First-principles data

At the LAK on r2SCAN geometries level, a Ga atom (neighbours O at 1.81, 1.84, 1.86 and 1.87 Å; nearest metal Ga at 3.05 Å; 2.39 Å from the defect) at interstitial H (charge 0; as H on metal; nearest metals Ga at 2.0 Å, Ga at 2.4 Å, Ga at 2.9 Å, Ga at 3.0 Å and Ga at 3.0 Å) in amorphous Ga-Zn oxide (Ga:Zn = 5:1) (remark: a learned potential made the glass; this form is never the stable one in HSE06) shows a s-orbital spin population in the atom's PAW sphere of -0.002 electrons, a p contribution to the atom's net spin in its projector augmented-wave (PAW) sphere of -0.005 electrons and a local d spin magnetization in the PAW sphere of -0.001 electrons.
At the HSE06 level, a Si dangling bond (backed by two N and one O) with B in place of the Si near the interface of Si4O5N2 on Si(001) (1.9 Å into the amorphous Si4O5N2 from interface 1) (remark: one site in one model; shallow levels aren't counted) shows a thermodynamically stable charge state across the entire band gap of Si of 0.00 e.